Computed values

When the recoil ejection of Ga from the surface of bare GaAs(110) surface (Ga bonded to 3 As atoms of the slab and 0.66 Å lower than the highest atom, initial velocity along the outward normal, 1.35 nm² supercell, T = 0 K) is calculated with r2SCAN molecular dynamics (remark: not checked against measurements), the min. recoil energy required for ejection is 6.27 eV and the threshold recoil energy normalized to the frozen-atom removal energy is 1.09.
When the recoil ejection of SiH from the surface of hydrogen-terminated Si$_{0.5}$Ge$_{0.5}$ (100) in the 2×1 reconstruction with singly capped dimer atoms (kick away from the surface along its normal, on SiH as a whole, 2 Si-Si and 1 Si-Ge anchoring bonds, Si 1.54 Å below the topmost atom, 1.22 nm² cell, 0 K) is calculated with r2SCAN molecular dynamics (remark: not checked against measurements; a weaker kick sends it skimming sideways, and might free it in the end), the min. recoil energy required for ejection is 9.28 eV and the threshold recoil energy normalized to the frozen-atom removal energy is 1.34.
When the recoil ejection of AlF from the surface of non-crystalline Al$_{2}$O$_{3}$ with F, in reconstructed form (outward kick normal to the surface on all of AlF including shared ligands, 3 Al-O and 1 F-Al bonds to the surface, Al 2.74 Å below the highest atom, A = 1.11 nm², T = 0 K) is calculated with r2SCAN molecular dynamics (remark: not checked against measurements; a weaker kick sends it skimming sideways, and might free it in the end; a learned potential made the glass; the threshold for a recoil of one of its atoms alone could be quite different), the threshold kick energy for the Al to escape as AlFO is 19.9 eV.
We ran r2SCAN molecular dynamics on the recoil ejection of O from the surface of β-Ga$_{2}$O$_{3}$(010) (clean, reconstructed surface) (O bonded to 3 Ga atoms of the slab and 1.53 Å lower than the highest atom, initial velocity along the outward normal, 1.37 nm² supercell, T = 0 K) (remark: not checked against measurements; it probably has to squeeze past another atom) and found that its min. recoil energy required for ejection is 8.43 eV and its threshold recoil energy normalized to the frozen-atom removal energy is 1.18.
When the recoil ejection of MoS from the surface of initially bare Mo(110), then modified (added S: 1.2 per nm²) (kick along the outward normal to the group MoS as a whole with ligands that it shared with its neighbours, which has 10 Mo-Mo and 3 S-Mo bonds to the surface and whose Mo lies 1.66 Å below the highest atom, 0.84 nm² cell at 0 K) is calculated with r2SCAN molecular dynamics (remark: this method missed its lab check on differences between elements' cohesive energies; the threshold for a recoil of one of its atoms alone could be quite different), the threshold recoil energy (at which the Mo leaves as Mo) is 10.6 eV.
We ran r2SCAN molecular dynamics on the recoil ejection of AlO from the surface of clean Al(111) surface after addition of 3.6 O/nm² (collective kick of the AlO unit (shared ligands in) along the surface normal, outward, 6 Al–Al, 1 Al–O and 2 O–Al bonds to the surface, Al at −0.61 Å relative to the highest atom, 0.83 nm² cell, 0 K) (remark: this method missed its lab check on differences between elements' cohesive energies; the threshold for a recoil of one of its atoms alone could be quite different) and found that its min. recoil energy required for ejection is 12.2 eV and its threshold recoil energy normalized to the frozen-atom removal energy is 1.54.
We ran r2SCAN molecular dynamics on the recoil ejection of F from the surface of rearranged form of bare monoclinic HfO2(001), then modified (O replaced by 2 F: 8.5 per nm²) (kick along the outward normal to the F atom, which has 3 F-Hf bonds to the surface and lies 2.54 Å below the highest atom, 1.06 nm² cell at 0 K) (remark: not checked against measurements; it passes close to another atom) and found that its min. recoil energy required for ejection is 16.8 eV and its threshold recoil energy normalized to the frozen-atom removal energy is 2.24.
We ran r2SCAN molecular dynamics on the recoil ejection of GaF from the surface of clean amorphous InGaZnO$_{4}$ after replacing O with 2 F at 3.4 nm⁻² (kick along the outward normal to the group GaF as a whole with ligands that it shared with its neighbours, which has 2 Ga-O, 2 Ga-F and 1 F-Zn bonds to the surface and whose Ga lies 1.52 Å below the highest atom, 1.16 nm² cell at 0 K) (remark: not checked against measurements; it passes close to another atom; a weaker kick sends it skimming sideways, and might free it in the end; a learned potential made the glass; the threshold for a recoil of one of its atoms alone could be quite different) and found that its threshold kick energy for the Ga to escape as GaF$_{3}$ is 14.5 eV.
We ran r2SCAN molecular dynamics on the recoil ejection of H from the surface of Ge(100)(2×1) with every dimer capped by SH on one atom and H on the other, the SH groups all on the same side of the row (outward normal impulse on the hydrogen atom, bound to 1 surface germanium atom and recessed 0.89 Å from the highest atom, 1.28 nm² simulation cell at 0 K) (remark: this method missed its lab check on differences between elements' cohesive energies) and found that its min. recoil energy required for ejection is 3.23 eV and its threshold recoil energy normalized to the frozen-atom removal energy is 1.02.